Computed values

Al$_{2}$RuLa$_{3}$O$_{9}$ [Cmmm] / r2SCAN+rVV10 / net magnetization: 0.03 μ_B/atom
Hf$_{2}$FeAgO$_{6}$ [R3] / r2SCAN+rVV10 / net magnetization: 0.50 μ_B/atom
VTiS$_{4}$, nanosheet / HSE06 (remark: doubtful) / net magnetization: 0.19 μ_B/atom
HfTi$_{2}$BaO$_{6}$ [R32], at 9 GPa / r2SCAN / net magnetization: 0.18 μ_B/atom
PtSn$_{2}$VS$_{8}$, nanosheet, -0.8% in-plane biaxial strain / PBE / net magnetization: 0.08 μ_B/atom
Heusler Pd$_{2}$MnSb [Fm$\bar{3}$m], +1.6% [001] uniaxial strain, lateral dimensions fixed / PBEsol / net magnetization: 1.07 μ_B/atom; vs lab value: unstrained Pd2MnSb (L2_1 Heusler, Fm-3m): saturation moment per atom = 1.1 μB
MnLiO$_{2}$ [Fddd] / PBEsol / net magnetization: 0.00 μ_B/atom
Ba2ZrFeO6 [Fm-3m], at 6 GPa / r2SCAN (remark: doubtful: the run may have ended in a false, metastable or unconverged electronic or spin state) / net magnetization: 0.20 μ_B/atom